Calculated properties

crystal & symmetry & functional & remark & net magnetization [μB per atom] & experiment \\
\hline
NaAu3O4 & Pm-3n & r²SCAN & - & 0.00 & - \\
monoclinic Cd$_{2}$Si$_{2}$AsP$_{3}$ & C2, no. 5 & r²SCAN & - & 0.00 & - \\
CaNiIn5 & P4/mmm & r²SCAN & - & 0.00 & - \\
Ba2CdTe3 & Pnma & r²SCAN+rVV10 & - & 0.00 & - \\
FeB-type MnB & Pnma, no. 62 & r²SCAN+rVV10 & - & 1.04 & saturation moment per atom = 0.96 μB \\
rhombohedral Sb$_{2}$Te$_{3}$ & R$\bar{3}$m, no. 166 & r²SCAN+D4 & - & 0.00 & - \\
Cd5Se4S & P3m1 & r²SCAN+rVV10 & - & 0.00 & - \\
monoclinic SnCd$_{3}$Rb$_{2}$As$_{4}$ & Cm, no. 8 & r²SCAN+rVV10 & - & 0.00 & - \\
Ca2Rh5B4 & Fmmm & r²SCAN & - & 0.00 & - \\
CsBa2Cr2F11 & I4/mmm & r²SCAN+U & - & 0.00 & - \\
chalcophanite (ZnMn$_{3}$O$_{7}$·3H$_{2}$O) & - & r²SCAN+U+rVV10 & the magnetic order is undecided & 0.45 & - \\
Eu3Ga5 & Cmcm & r²SCAN & - & 0.00 & - \\
orthorhombic HfGeTe$_{4}$ & Cmc2$_{1}$, no. 36 & rev-vdW-DF2 & - & 0.00 & - \\
orthorhombic PdLaSr & Pnma, no. 62 & r²SCAN+rVV10 & - & 0.00 & - \\
tetragonal Ir$_{2}$Zr$_{2}$Ca & I4/mmm, no. 139 & r²SCAN & - & 0.00 & - \\
Rb2Cu(SO4)2·6H2O & P21/c & r²SCAN+U+rVV10 & the magnetic order is undecided & 0.03 & - \\
orthorhombic Zn$_{2}$BaO$_{3}$ & Immm, no. 71 & r²SCAN & - & 0.00 & - \\
triclinic HgTeO$_{3}$ & P$\bar{1}$, no. 2 & r²SCAN & - & 0.00 & - \\
orthorhombic AuRh$_{2}$Y$_{2}$ & Cmmm, no. 65 & r²SCAN & - & 0.00 & - \\
tetragonal ZnAg$_{2}$SiTe$_{4}$ & I$\bar{4}$, no. 82 & r²SCAN & - & 0.00 & - \\
perovskite LuLaO$_{3}$ & - & r²SCAN & - & 0.00 & - \\
triclinic Hf$_{3}$Lu$_{4}$O$_{12}$ & P$\bar{1}$, no. 2 & r²SCAN & - & 0.00 & - \\
trigonal Fe$_{4}$K$_{2}$O$_{7}$ & P$\bar{3}$1m, no. 162 & r²SCAN+U & - & 0.00 & - \\
monoclinic SnBa$_{2}$S$_{4}$ & P2$_{1}$/c, no. 14 & HSE06 & - & 0.00 & - \\
B2 AlCo & - & r²SCAN & - & 0.00 & - \\
CaHfO3 & R3c & r²SCAN0 & - & 0.00 & - \\
orthorhombic Eu$_{3}$GeO & Imma, no. 74 & r²SCAN & - & 4.20 & - \\
B2 CoGa & Pm-3m & r²SCAN & - & 0.00 & - \\
LiMnAsO4 & Pnma & r²SCAN+U & - & 0.00 & - \\
tetragonal ThSiTe & I4/mmm, no. 139 & r²SCAN+rVV10 & - & 0.00 & - \\
Dy3GaS6 & Cmc21 & r²SCAN+rVV10 & 4f moments left out & 0.00 & - \\
cubic CdK$_{6}$F$_{8}$ & Fm$\bar{3}$m, no. 225 & r²SCAN & - & 0.00 & - \\